crystal & symmetry & system & theory & remark & work function [eV] & experiment \\
\hline
Cu & Fm$\bar{3}$m & crystal surface cut parallel to the (9 9 $\bar{1}$) plane, unreconstructed, vicinal to (110) & RPBE on rescaled PBEsol geometries & not checked against measurements & 4.22 & - \\
VAl3 & I4/mmm & (001) surface, outer planes as cut: AlV/Al2/AlV/Al2 at depths of 0.0/2.1/4.1/6.2 Å, axes: 3.8 × 3.8 × 8.3 Å & r²SCAN+rVV10//rev-vdW-DF2 & not checked against measurements & 4.41 & - \\
platinum silicide (PtSi) & Pnma & (102) facet, outer planes as cut: Pt/Pt/Si/Pt at depths of 0.0/0.6/1.2/1.3 Å, axes: 5.7 × 3.6 × 6.0 Å & RPBE//rev-vdW-DF2 & not checked against measurements & 4.50 & PtSi (Pnma): work function = 5.4 eV (300 K) \\
cobalt silicide (CoSi$_2$) & - & (223) facet, fluorite structure, unreconstructed, terrace ending in a whole Si-Co-Si layer, vicinal to (111), second lowest-energy edge termination in PBEsol at midway chemical potentials, whose least coordinated atom is Si with 5 neighbours, stoichiometric & RPBE on rescaled PBEsol geometries & not checked against measurements & 4.80 & - \\